r2SCAN+rVV10 on rescaled r2SCAN geometries gives B at a vacancy trap on the Ta sublattice of Ta2C [P-3m1] (remark: not checked against measurements) a log10 of the vacancies per host atom needed to trap half of the B (100 °C) of -21.3, a log10 of the vacancies per host atom needed to trap half of the B (400 °C) of -12.2 and a log10 of the vacancies per host atom needed to trap half of the B (800 °C) of -8.0.
RPBE on rescaled r2SCAN geometries gives B at a vacancy trap on the Si sublattice of NbSi2 [P6_222] (remark: not checked against measurements) a log10 of the vacancies per host atom needed to trap half of the B (100 °C) of -24.7, a log10 of the vacancies per host atom needed to trap half of the B (400 °C) of -14.3 and a log10 of the vacancies per host atom needed to trap half of the B (800 °C) of -9.5.